Simulation summary

hydroxylated α-cristobalite SiO2(101) (single silanols, 4.9 OH/nm²), band of the bend of CH bonded to two C and Hf (the 4th highest in wavenumber of 4 such; 4 modes per cell) at the reacting site after the step O-H* + Hf(MeCp)2Me(OMe) → O-Hf(MeCp)2Me* + MeOH, slab model with a cell area of 1.6 nm² / DFT (PBEsol) (remark: not checked against measurements; the product may have lower forms; rough, from few k-points) / infrared intensity (per cell, summed over both in-plane directions): 150 km/mol